Calculated properties

Task: estimate the r²SCAN with semicore states result for a Ga atom (bonded to 4 O at 1.85 to 1.91 Å) in amorphous indium gallium zinc oxide with an atomic ratio of In:Ga:Zn = 1:3:6 (defect-free, melt-quenched sample 5) (remark: such values missed their lab check; a learned potential made the glass).
Answer: C_Q(⁷¹Ga) 15.2 MHz